Simulation summary

With rev-vdW-DF2, we obtain for the transfer of one hydrogen atom from CH3CH(CH3)OH* to the surface, leaving CH3CH(CH3)O*, on Mo(110) initially covered with 2.3 Cp rings/nm² (1.75 nm² cell) an O–H distance in the transition state, breaking bond of 1.19 Å, a modulus of the imaginary harmonic frequency of the transition structure on a rigid slab of 1168 1/cm, a net atomic Bader charges summed over the adsorbate in the transition state of -0.37 e and a ZPE(TS) − ZPE(reactant state) of -0.17 eV.